[PBEsol+D3] Au2In2Sb [P-3m1], -1% biaxial strain in the (0001) plane (remark: doubtful): density of states within about 0.2 eV of the Fermi energy = 0.376 states/eV per atom
[DFT (PBEsol)] Ti2Co3Zn [R-3m]: K_0 = 200 GPa